Calculated properties

crystal, case, functional, remark, "log10 of the equilibrium fractional coverage by the intact molecule, ignoring reactions (400 °C)"
a-Ta₂O₅ with a surface OH coverage of 4.7 per nm², "MoCl5 adsorbed on a full inhibitor layer of ethanol (bound by EtOH + OH* → C2H5O* + H2O; 4.7 per nm²), less one molecule per cell,, A = 1.27 nm², P = 10 Pa", transition-state theory on optB88-vdW//r2SCAN+rVV10, not checked against measurements; it binds more strongly between the inhibitors; one patch of a glass that a learned potential made; rates may be too high at low temperature; the slab has a lower form; with estimated vibrations, -4.9